Crystal, Space group, Case, Functional, Result, lab value
MoO3-II, -, "sheet, 1 layer", rVV10, CBM depth below vacuum 6.79 eV, MoO3 (Pnma): electron affinity 6.4 eV
trigonal GaAlAsSb, P3m1, "(11-20) face, 8.3 Å film", LAK, ionisation energy 5.16 eV, -